Simulation summary

PBE0-D3(BJ) gives the gas-phase reaction TeMeF → TeMe + F a Te-F distance to the leaving ligand in the reactant of 1.916 Å, a total Wiberg-Mayer bond order to the leaving ligand of 0.66, a relaxed force constant of the bond that breaks of 367 N/m, a Bader charge on the leaving ligand in the reactant of -0.68 e and an electronic dissociation energy to unrelaxed fragments of 367 kJ/mol.